compound  case  functional  remark  energy above the wurtzite phase [meV per formula unit]
rock salt Al0.67Sc0.33N with As on 2.08% of the anion sites  stress-free, one quasi-random Al32Sc16N47As cell  r²SCAN+rVV10  this method missed its lab check  162.5
layered hexagonal (held flat) AlN with Ga on 4.17% of the cation sites and Lu on 4.17% of the cation sites  stress-free, one quasi-random Al44Ga2Lu2N48 cell  LDA  not checked against measurements  189.4
beryllium and zirconium co-doped zinc blende AlN, 16.7 at.% Be and 16.7 at.% Zr on the cation sublattice  zero pressure, one Al₃₂Be₈Zr₈N₄₈ SQS  LDA  not checked against measurements; sensitive to the k-mesh or electronic state  61.5
zinc blende ZnO with Li on 4.17% of the cation sites and Al on 4.17% of the cation sites  stress-free, one quasi-random Zn44Li2Al2O48 cell  r²SCAN+rVV10  not checked against measurements  24.4
silicon-doped rocksalt Zn₀.₆₇Mg₀.₃₃O, dopant site fraction 4.17%, compensating cation-vacancy site fraction 4.17%  zero pressure, one Zn₂₈Mg₁₆Si₂O₄₈ SQS  r²SCAN+rVV10  this method missed its lab check  -17.5
AlN in the flat-layer P6_3/mmc-type hexagonal structure (planarity imposed), with Be on 8.33% and Ge on 8.33% of cation sites  zero pressure, one Al₄₀Be₄Ge₄N₄₈ SQS  r²SCAN  not checked against measurements  266.3
flat-constrained layered hexagonal Al₀.₇₅Sc₀.₂₅N with 4.17% P substitution on the anion sublattice  zero pressure, one Al₃₆Sc₁₂P₂N₄₆ SQS  r²SCAN  not checked against measurements  196.9
zinc blende AlN with Be on 12.5% of the cation sites and Ge on 12.5% of the cation sites  stress-free, one quasi-random Al36Be6Ge6N48 cell  GGA-PBEsol  not checked against measurements  5.1
AlN in the NaCl (B1) structure containing 8.33% indium and 8.33% gadolinium on the metal sites  zero pressure, one Al₄₀In₄Gd₄N₄₈ SQS  LDA  the same calculation in r2SCAN+rVV10 missed its lab check  340.5
rock-salt Zn₀.₆₇Mg₀.₃₃O doped with 4.17 at.% Ca (cation basis)  zero pressure, one Zn₃₀Mg₁₆Ca₂O₄₈ SQS  LDA  the same calculation in r2SCAN+rVV10 missed its lab check  30.1
beryllium and hafnium co-doped zinc blende GaN, 25 at.% Be and 25 at.% Hf on the cation sublattice  zero pressure, one Ga₂₄Be₁₂Hf₁₂N₄₈ SQS  r²SCAN+rVV10  not checked against measurements  75.0
cerium-doped rocksalt ZnO, dopant site fraction 4.17%, compensating cation-vacancy site fraction 4.17%  zero pressure, one Zn₄₄Ce₂O₄₈ SQS  r²SCAN+rVV10  this method missed its lab check  120.3